Simulation summary

| Formula | Space group | Theory | Result |
|---|---|---|---|
| Mg$_2$Ge$_3$O$_8$ | No. 212 | G₀W₀@r2SCAN, with spin-orbit coupling where it matters, at 300 K | valence-band density of states mass from G₀W₀ 15.14 mₑ |
| BaSrZrNbO$_6$ | No. 216 | G₀W₀@r2SCAN | band narrowing at E$_F$ from r2SCAN to G0W0 9 %; G0W0 occupied bandwidth (r2SCAN starting point) 0.57 eV; quasiparticle renormalization factor Z at E$_F$ from G₀W₀ on top of r²SCAN 0.601 |